First-principles data

## Nb5Ba2O9 (P4/mmm), (100) plane strained biaxially by +2.25%, remaining dimensions unchanged
v2-sregTM results
average DOS within approximately ±0.4 eV of the Fermi level: 0.202 states/eV per atom

## Ti4VS6Se4 (P3m1), using the VSn4S6Se4 cell parameters
rVV10 results
average DOS within approximately ±0.4 eV of the Fermi level: 0.677 states/eV per atom
spin polarization near E_F: 25.25 %
largest on-site spin moment: 1.356 Bohr magnetons